DFT results

- Co1 Mn1 Ru1 V1 [F-43m], (110) slab, 4.1 Å thick film: DFT (r2SCAN) (remark: doubtful) density of states N(E) averaged over approximately E_F ± 0.2 eV 0.837 states/eV per atom, spin polarization near E_F -48.13 %, largest local spin magnetic moment μ_spin 4.083 μ_B
- Mo1 Nb1 Se6 W1 [Cm]: rVV10 volume per atom 21.7 Å³/atom
- Zr2Co2Au [P4/mbm], (100) surface, 3.4 Å film: DFT-LDA total magnetic moment per atom 0.21 Bohr magnetons per atom
- TaNbW6 [Imm2], (010) surface, 4.5 Å film: r²SCAN+SOC density of states N(E) averaged over approximately E_F ± 0.2 eV 1.001 states/eV per atom
- LiFeHf2O6 [R3]: DFT (r2SCAN) (remark: doubtful) harmonic mean of the directional hole effective masses 2.927 mₑ
- Ba2 Ca1 F6 [Immm], (010) slab, 11.9 Å thick film: r²SCAN-L E_vac − E_VBM 6.38 eV
- Rb1 Sb1 [P2₁2₁2₁], (100) slab, 10.8 Å thick film: vdW-DF-cx electron affinity (EA) 2.47 eV
- Sc3IrGa2Al3 [P-62m]: DFT (PBEsol) (remark: without LO-TO splitting) highest phonon wavenumber at q = 0 (without LO–TO splitting) 383 1/cm